Calculated properties

1. SrGeV2O8 (C2/c): r2SCAN meta-GGA electric field gradient Vzz at Sr -5.80 ×10²¹ V/m², EFG asymmetry parameter η at the Sr site 0.30, abs(CQ) for Sr 42.8 MHz, Sr NQR frequency ν_NQR (highest line) 7.08 MHz, electric field gradient Vzz at Ge 2.50 ×10²¹ V/m², EFG asymmetry parameter η at the Ge site 0.28
2. Zn6Cu2Rh (C2/m, no. 12): r2SCAN meta-GGA electric field gradient Vzz at Rh 3.31 ×10²¹ V/m², EFG asymmetry parameter η at the Rh site 0.23, electric field gradient Vzz at Cu 2.31 ×10²¹ V/m², EFG asymmetry parameter η at the Cu site 0.05, abs(CQ) for Cu 12.3 MHz, Cu NQR frequency ν_NQR (highest line) 6.14 MHz
3. CoUSi2 (Cmcm, no. 63): r2SCAN meta-GGA electric field gradient Vzz at Co -0.60 ×10²¹ V/m², EFG asymmetry parameter η at the Co site 0.98, abs(CQ) for Co 6.12 MHz, Co NQR frequency ν_NQR (highest line) 1.18 MHz
4. ZnSrBaO3 (Cmcm, no. 63): r2SCAN meta-GGA electric field gradient Vzz at Ba 7.07 ×10²¹ V/m², EFG asymmetry parameter η at the Ba site 0.33, abs(CQ) for Ba 40.4 MHz, Ba NQR frequency ν_NQR (highest line) 20.5 MHz, electric field gradient Vzz at Sr 10.3 ×10²¹ V/m², EFG asymmetry parameter η at the Sr site 0.24
5. RhCoFe2 (P4/mmm, no. 123): r2SCAN meta-GGA electric field gradient Vzz at Fe -0.43 ×10²¹ V/m², EFG asymmetry parameter η at the Fe site 0.00, electric field gradient Vzz at Co -0.51 ×10²¹ V/m², EFG asymmetry parameter η at the Co site 0.00, abs(CQ) for Co 5.22 MHz, Co NQR frequency ν_NQR (highest line) 1.12 MHz
6. Sr4N2Br (R-3m): r2SCAN+rVV10 electric field gradient Vzz at N 0.97 ×10²¹ V/m², EFG asymmetry parameter η at the N site 0.00, abs(CQ) for N 0.479 MHz, N NQR frequency ν_NQR (highest line) 0.359 MHz, electric field gradient Vzz at Br 7.33 ×10²¹ V/m², EFG asymmetry parameter η at the Br site 0.00
7. CdPbNa2Te4 (I-4, no. 82): r2SCAN+rVV10 electric field gradient Vzz at Pb 8.44 ×10²¹ V/m², EFG asymmetry parameter η at the Pb site 0.00, electric field gradient Vzz at Cd 5.68 ×10²¹ V/m², EFG asymmetry parameter η at the Cd site 0.00, electric field gradient Vzz at Te 50.7 ×10²¹ V/m², EFG asymmetry parameter η at the Te site 0.55
8. Sr2AlSn3 (Cm): r2SCAN meta-GGA electric field gradient Vzz at Al 1.14 ×10²¹ V/m², EFG asymmetry parameter η at the Al site 0.70, abs(CQ) for Al 4.05 MHz, Al NQR frequency ν_NQR (highest line) 1.13 MHz
9. CdCu2Ce2 (C2/m, no. 12): r2SCAN meta-GGA electric field gradient Vzz at Cu 6.07 ×10²¹ V/m², EFG asymmetry parameter η at the Cu site 0.31, abs(CQ) for Cu 32.3 MHz, Cu NQR frequency ν_NQR (highest line) 16.4 MHz, electric field gradient Vzz at Cd -8.88 ×10²¹ V/m², EFG asymmetry parameter η at the Cd site 0.60
10. AgPd8La3 (R3m, no. 160): r2SCAN meta-GGA electric field gradient Vzz at Ag -2.12 ×10²¹ V/m², EFG asymmetry parameter η at the Ag site 0.00
11. IrBiS (Pca2_1, no. 29): r2SCAN meta-GGA electric field gradient Vzz at Bi 97.4 ×10²¹ V/m², EFG asymmetry parameter η at the Bi site 0.04, abs(CQ) for Bi 994 MHz, Bi NQR frequency ν_NQR (highest line) 166 MHz, electric field gradient Vzz at S 0.84 ×10²¹ V/m², EFG asymmetry parameter η at the S site 0.61
12. Mg2AgCs2F7 (I4/mmm, no. 139): r2SCAN meta-GGA electric field gradient Vzz at Mg -1.16 ×10²¹ V/m², EFG asymmetry parameter η at the Mg site 0.00, abs(CQ) for Mg 5.59 MHz, Mg NQR frequency ν_NQR (highest line) 1.68 MHz
13. FeSnF4 (C2/c): r2SCAN+U electric field gradient Vzz at Fe 14.8 ×10²¹ V/m², EFG asymmetry parameter η at the Fe site 0.47, electric field gradient Vzz at Sn -17.1 ×10²¹ V/m², EFG asymmetry parameter η at the Sn site 0.30
14. EuRu2As2 (I4/mmm): r2SCAN meta-GGA electric field gradient Vzz at Eu -9.57 ×10²¹ V/m², EFG asymmetry parameter η at the Eu site 0.00, abs(CQ) for Eu 209 MHz, Eu NQR frequency ν_NQR (highest line) 62.7 MHz, electric field gradient Vzz at Ru 2.53 ×10²¹ V/m², EFG asymmetry parameter η at the Ru site 0.00
15. ZnAu4Sc2Y (R-3m, no. 166): r2SCAN meta-GGA electric field gradient Vzz at Zn -1.54 ×10²¹ V/m², EFG asymmetry parameter η at the Zn site 0.00, abs(CQ) for Zn 4.55 MHz, Zn NQR frequency ν_NQR (highest line) 1.36 MHz
16. Sc2TeSe2 (Immm): r2SCAN+rVV10 electric field gradient Vzz at Sc -0.27 ×10²¹ V/m², EFG asymmetry parameter η at the Sc site 0.57, abs(CQ) for Sc 1.45 MHz, Sc NQR frequency ν_NQR (highest line) 0.300 MHz, electric field gradient Vzz at Te -10.3 ×10²¹ V/m², EFG asymmetry parameter η at the Te site 0.26
17. VNb2TaN (P4/mmm, no. 123): r2SCAN meta-GGA electric field gradient Vzz at Nb -2.98 ×10²¹ V/m², EFG asymmetry parameter η at the Nb site 0.29, abs(CQ) for Nb 23.1 MHz, Nb NQR frequency ν_NQR (highest line) 3.82 MHz, electric field gradient Vzz at V -11.5 ×10²¹ V/m², EFG asymmetry parameter η at the V site 0.00
18. Sr2PN3 (Cmcm, no. 63): r2SCAN meta-GGA electric field gradient Vzz at Sr 6.68 ×10²¹ V/m², EFG asymmetry parameter η at the Sr site 0.72, abs(CQ) for Sr 49.3 MHz, Sr NQR frequency ν_NQR (highest line) 7.86 MHz, electric field gradient Vzz at P -6.83 ×10²¹ V/m², EFG asymmetry parameter η at the P site 0.42
19. Hf3Zr3FeGa2 (P-62m): r2SCAN meta-GGA electric field gradient Vzz at Hf -19.5 ×10²¹ V/m², EFG asymmetry parameter η at the Hf site 0.44, abs(CQ) for Hf 1592 MHz, Hf NQR frequency ν_NQR (highest line) 334 MHz, electric field gradient Vzz at Zr 2.08 ×10²¹ V/m², EFG asymmetry parameter η at the Zr site 0.36
20. BeCdTe2 (Pna2_1, no. 33): r2SCAN+rVV10 electric field gradient Vzz at Cd 1.44 ×10²¹ V/m², EFG asymmetry parameter η at the Cd site 0.50, electric field gradient Vzz at Be 0.025 ×10²¹ V/m², EFG asymmetry parameter η at the Be site 0.18, abs(CQ) for Be 0.033 MHz, Be NQR frequency ν_NQR (highest line) 0.016 MHz
21. FeMoNb2 (P4/mmm, no. 123): r2SCAN meta-GGA electric field gradient Vzz at Nb 2.11 ×10²¹ V/m², EFG asymmetry parameter η at the Nb site 0.00, abs(CQ) for Nb 16.3 MHz, Nb NQR frequency ν_NQR (highest line) 2.72 MHz, electric field gradient Vzz at Mo 3.27 ×10²¹ V/m², EFG asymmetry parameter η at the Mo site 0.00
22. Al3Zn2Ba (P6/mmm, no. 191): r2SCAN meta-GGA electric field gradient Vzz at Ba 3.88 ×10²¹ V/m², EFG asymmetry parameter η at the Ba site 0.00, abs(CQ) for Ba 22.1 MHz, Ba NQR frequency ν_NQR (highest line) 11.1 MHz, electric field gradient Vzz at Zn -4.51 ×10²¹ V/m², EFG asymmetry parameter η at the Zn site 0.00
23. Ra2AmOsO6 (Fm-3m): r2SCAN meta-GGA electric field gradient Vzz at Ra -1.53 ×10²¹ V/m², EFG asymmetry parameter η at the Ra site 0.00, electric field gradient Vzz at O 5.98 ×10²¹ V/m², EFG asymmetry parameter η at the O site 0.00, abs(CQ) for O 3.70 MHz, O NQR frequency ν_NQR (highest line) 1.11 MHz
24. Sn23Ru6Y7 (P-3m1, no. 164): r2SCAN meta-GGA electric field gradient Vzz at Ru 2.83 ×10²¹ V/m², EFG asymmetry parameter η at the Ru site 0.32, abs(CQ) for Ru 31.5 MHz, Ru NQR frequency ν_NQR (highest line) 9.26 MHz